DFT results

Y6Ge2SiSe3 (C2/m) by r2SCAN+rVV10 → electrons per atom (filled shells, Y 4d) 2.0, electrons per atom (filled shells, Ge 4s) 1.4, band centre from the Fermi level (filled shells, Ge 4s) -7.84 eV, electrons per atom (filled shells, Ge 4p) 3.3, band centre from the Fermi level (filled shells, Ge 4p) -1.36 eV, electrons per atom (filled shells, Si 3p) 3.3